Computed values

optB88-vdW gives Au<sub>2</sub>InSb (No. 6) a computed band gap of 0.00 eV.
PBEsol predicts that Au<sub>2</sub>CuSn (No. 225) (pressurized to 6 GPa) has a lowest optical phonon at the zone centre (negative if imaginary) of 91.54 cm⁻¹.
MACE-MPA-0 (machine-learned potential) gives ScTaCoZn (No. 99) a formation energy of -0.17 eV/atom.
HSE06 gives Zn<sub>8</sub>SSe<sub>7</sub> (No. 156) a computed band gap of 2.43 eV.
HSE06 gives Pu<sub>3</sub>Sn (No. 99) ((100) biaxial strain, ε = +1.5%) (remark: doubtful: the cells may be in different spin or electronic states, so their differences needn't come from the stated change) a density of states within about 0.4 eV of the Fermi level of 0.619 states/eV per atom.
r2SCAN predicts that CrAu<sub>6</sub>In (No. 123) (ferromagnetic configuration) has a density of states within about 0.4 eV of the Fermi level of 0.374 states/eV per atom, a spin polarisation near the Fermi level of 6.21 % and a largest spin moment on one atom of 3.969 μB.
HSE06 predicts that Mn<sub>5</sub>FeAu<sub>2</sub>N<sub>2</sub> (No. 139) has a computed band gap of 0.00 eV.
r2SCAN+SOC predicts that hexagonal VSi<sub>2</sub> has a density of states within about 0.2 eV of the Fermi level of 0.544 states/eV per atom.